the gas-phase dissociation Sn(SH)2⁻ → Sn(SH)⁻ + SH | ωB97M-V//ωB97X-D3(BJ) (remark: not checked against measurements) | ΔE_diss(0 K) 3.13 eV
gas-phase dissociation GeH2Et⁺ → GeHEt + H⁺ | ωB97M-V//ωB97X-D3(BJ) (remark: not checked against measurements) | ΔE_diss(0 K) 8.64 eV
gas-phase dissociation SnMe3(OAc)⁻ (rearranged) → SnMe2(OAc)⁻ (rearranged) + CH3 | ωB97M-V//ωB97X-D3(BJ) (remark: not checked against measurements; the ion is at best metastable) | ΔE_diss(0 K) 0.73 eV
the gas-phase dissociation 1,2,4,5-C6H2F4⁺ → C6H2F3⁺ (SMILES Fc1[c]cc(F)c(F)c1) + F, parent molecule: 1,2,4,5-tetrafluorobenzene | ωB97M-V//ωB97X-D3(BJ) (remark: not checked against measurements) | ΔE_diss(0 K) 5.43 eV
the gas-phase dissociation Ni(NMe2)2⁻ → Ni(NMe2) + NMe2⁻ | ωB97M-V//ωB97X-D3(BJ) (remark: not checked against measurements) | ΔE_diss(0 K) 3.71 eV
rearranged TaO2H⁺ → Ta(O)H + O⁺ (gas phase) | ωB97M-V//ωB97X-D3(BJ) (remark: not checked against measurements; a ground state's spin is unsure) | ΔE_diss(0 K) 13.06 eV
gas-phase fragmentation of the PtCl2(CO)2⁻ anion to PtCl2(CO)⁻ and neutral CO | ωB97M-V//ωB97X-D3(BJ) (remark: not checked against measurements) | ΔE_diss(0 K) 0.33 eV
the gas-phase dissociation GeH(CF3)⁻ → Ge(CF3) + H⁻ | ωB97M-V//ωB97X-D3(BJ) (remark: not checked against measurements) | ΔE_diss(0 K) 3.82 eV
gas-phase fragmentation of the PtCl(CO)2⁻ anion to PtCl(CO)⁻ and neutral CO | ωB97M-V//ωB97X-D3(BJ) (remark: not checked against measurements) | ΔE_diss(0 K) 0.46 eV
the gas-phase dissociation PtMe3(OH)⁺ (rearranged) → PtMe3 + OH⁺ | ωB97M-V//ωB97X-D3(BJ) (remark: not checked against measurements) | ΔE_diss(0 K) 8.30 eV
gas-phase dissociation Ta(NtBu)(NEt2)3⁺ → Ta(NtBu)(NEt2)2⁺ (rearranged) + NEt2 | ωB97M-V//ωB97X-D3(BJ) (remark: not checked against measurements) | ΔE_diss(0 K) 2.73 eV
rearranged SiHClI2⁺ → SiClI2 + H⁺ (gas phase) | ωB97M-V//ωB97X-D3(BJ) (remark: not checked against measurements) | ΔE_diss(0 K) 7.74 eV
gas-phase dissociation GaH(OMe)⁻ → GaH⁻ + OCH3 | ωB97M-V//ωB97X-D3(BJ) (remark: not checked against measurements) | ΔE_diss(0 K) 3.70 eV
the gas-phase dissociation SnH2(AsH3)⁺ → SnH2 + AsH3⁺ | ωB97M-V//ωB97X-D3(BJ) (remark: not checked against measurements) | ΔE_diss(0 K) 2.66 eV
the gas-phase dissociation BH2I⁻ → BHI⁻ + H | ωB97M-V//ωB97X-D3(BJ) (remark: not checked against measurements) | ΔE_diss(0 K) 3.74 eV
gas-phase dissociation RhCp(PF3)⁻ → RhCp⁻ + PF3 | ωB97M-V//ωB97X-D3(BJ) (remark: not checked against measurements) | ΔE_diss(0 K) 3.00 eV
gas-phase release of a singly charged chlorine cation from HfCl2(NH3)⁺ to form HfCl(NH3) | ωB97M-V//ωB97X-D3(BJ) (remark: not checked against measurements) | ΔE_diss(0 K) 12.10 eV
the gas-phase dissociation RhCp(CO)(NCMe)⁻ (rearranged) → RhCp(NCMe)⁻ + CO, NCMe: acetonitrile | ωB97M-V//ωB97X-D3(BJ) (remark: not checked against measurements; spin-contaminated) | ΔE_diss(0 K) 2.20 eV
the gas-phase dissociation CoH(CO)3⁺ → CoH(CO)2⁺ + CO | ωB97M-V//ωB97X-D3(BJ) (remark: not checked against measurements; unsure, as CCSD(T) disagrees; the double hybrid and the other functionals disagree) | ΔE_diss(0 K) 1.35 eV
gas-phase dissociation SiH2(NHtBu)2⁺ → SiH2(NHtBu) + NHtBu⁺ (rearranged) | ωB97M-V//ωB97X-D3(BJ) (remark: not checked against measurements) | ΔE_diss(0 K) 1.31 eV
gas-phase dissociation ScMe2(OH)⁻ → ScMe2⁻ + OH | ωB97M-V//ωB97X-D3(BJ) (remark: not checked against measurements) | ΔE_diss(0 K) 5.19 eV
gas-phase reaction MoF3Cl⁻ → MoF2Cl⁻ + F | ωB97M-V//ωB97X-D3(BJ) (remark: not checked against measurements) | ΔE_diss(0 K) 5.36 eV
gas-phase dissociation Ca(allyl)⁺ → Ca⁺ + allyl | ωB97M-V//ωB97X-D3(BJ) (remark: not checked against measurements) | ΔE_diss(0 K) 2.41 eV
gas-phase dissociation ScCp2⁺ → ScCp + Cp⁺ | ωB97M-V//ωB97X-D3(BJ) (remark: not checked against measurements) | ΔE_diss(0 K) 7.69 eV
bond cleavage in the gas-phase Mo(OH) anion yielding neutral Mo and the OH anion | ωB97M-V//ωB97X-D3(BJ) (remark: not checked against measurements) | ΔE_diss(0 K) 2.65 eV
unimolecular decomposition of the free CuH cation to H + Cu⁺ | ωB97M-V//ωB97X-D3(BJ) (remark: not checked against measurements) | ΔE_diss(0 K) 1.08 eV
the gas-phase dissociation Mn(iPr-amd)⁻ → Mn + iPr-amd⁻, iPr-amd: N,N'-diisopropylacetamidinato | ωB97M-V//ωB97X-D3(BJ) (remark: not checked against measurements) | ΔE_diss(0 K) 1.13 eV
gas-phase dissociation AsH2(tBu)⁺ → AsH(tBu)⁺ (rearranged) + H | ωB97M-V//ωB97X-D3(BJ) (remark: not checked against measurements) | ΔE_diss(0 K) 2.23 eV
the gas-phase dissociation Nb(NH2)5⁺ → Nb(NH2)4 + NH2⁺ | ωB97M-V//ωB97X-D3(BJ) (remark: not checked against measurements) | ΔE_diss(0 K) 6.27 eV
gas-phase dissociation disilazane⁺ → SiH3NH⁺ (rearranged) + SiH3 | ωB97M-V//ωB97X-D3(BJ) (remark: not checked against measurements) | ΔE_diss(0 K) 1.18 eV
the gas-phase dissociation GaHFCl⁻ → GaFCl⁻ + H | ωB97M-V//ωB97X-D3(BJ) (remark: not checked against measurements) | ΔE_diss(0 K) 1.41 eV
the gas-phase dissociation SiOCl(OH)⁺ → SiCl(OH) + O⁺ | ωB97M-V//ωB97X-D3(BJ) (remark: not checked against measurements) | ΔE_diss(0 K) 8.72 eV